Calculated properties

## bare TiN(100), bis(ethylcyclopentadienyl)ruthenium adsorbed on a full inhibitor layer of hexanethiol (bound by HexSH → C6H13S* + ½ H2; 5.6 per nm²), less one molecule per cell,, 1.78 nm² cell
r²SCAN+rVV10 results
smallest adsorbate–inhibitor H–H separation: 2.28 Å
height of the precursor's Ru relative to the undisturbed layer's topmost non-H atom: 2.1 Å
sum of the Bader net atomic charges over the adsorbed molecule: 0.02 e

## a-HfO$_2$ with an OH site density of 6.7 sites/nm², (cyclopentadienyl)tris(dimethylamido)hafnium adsorbed on a full inhibitor layer of butyl(dimethylamino)dimethylsilane (bound by SiMe2(nBu)(NMe2) + H* → SiC6H15* + C2H7N; 2.5 per nm²), simulation cell cross-section 1.19 nm²
r²SCAN+rVV10 results
remark: one patch of a glass that a learned potential made
smallest adsorbate–inhibitor H–H separation: 2.20 Å
height of the precursor's Hf relative to the undisturbed layer's topmost non-H atom: 1.1 Å
sum of the Bader net atomic charges over the adsorbed molecule: 0.01 e

## clean (111) surface of copper, methoxo(methyl)bis(methylcyclopentadienyl)hafnium adsorbed on a full inhibitor layer of pyridine (bound by pyridine → C5H4N* + ½ H2; 4.7 per nm²), less one molecule per cell,, simulation cell cross-section 1.48 nm²
r²SCAN+rVV10 results
smallest adsorbate–inhibitor H–H separation: 2.01 Å
height of the precursor's Hf relative to the undisturbed layer's topmost non-H atom: 2.4 Å
sum of the Bader net atomic charges over the adsorbed molecule: -0.04 e

## clean (0001) surface of ruthenium, bis(ethylcyclopentadienyl)ruthenium adsorbed on a full inhibitor layer of pivalic acid (bound by tBuCOOH → C5H9O2* + ½ H2; 3.8 per nm²), less one molecule per cell,, simulation cell cross-section 1.57 nm²
r²SCAN+rVV10 results
remark: the inhibitors move aside, over an unknown barrier
smallest adsorbate–inhibitor H–H separation: 2.13 Å
height of the precursor's Ru relative to the undisturbed layer's topmost non-H atom: 2.3 Å
sum of the Bader net atomic charges over the adsorbed molecule: 0.01 e